DFT results

When an AlTe monolayer of the GaSe structure type on a polar single-layer α-In₂Se₃ substrate (1×1 on 1×1 cells, the polar layer strained to fit, as the polar layer's dipole switches from away from GaSe-type AlTe to toward it) is calculated with rev-vdW-DF2 with spin-orbit coupling (remark: not checked against measurements), the change in the conduction band offset (GaSe-type AlTe's edge minus the polar layer's) is -0.883 eV and the change in the mean electrostatic potential at GaSe-type AlTe's atoms relative to the polar layer's is 0.885 V. We ran HSE06 on r2SCAN+rVV10 geometries on a van der Waals heterostructure of monolayer InSe on polar monolayer Al₂Te₃ (α-In₂Se₃ structure) ((1×1)/(1×1) heterostructure, polar layer lattice-matched by strain, upon switching its polarization from away from to toward InSe) (remark: not checked against measurements) and found that its CBO change (InSe minus polar layer) is -1.468 eV and its change in the average electrostatic potential at the InSe atoms relative to that at the polar-layer atoms is 1.443 V.